GGA-PBEsol gives randomly distributed Si_Co substitutional defects in Co2Si (Pnma) (18% of Co sites or 12.0 defects per 100 total sites, initial magnetic moments parallel) (remark: a cell changed shape, which a film might not allow) a typical nearest-neighbour Si–Si separation of 2.48 Å, a typical nearest-neighbor distance from Si to Co of 2.25 Å and a typical nearest-neighbour Co–Co separation of 2.50 Å.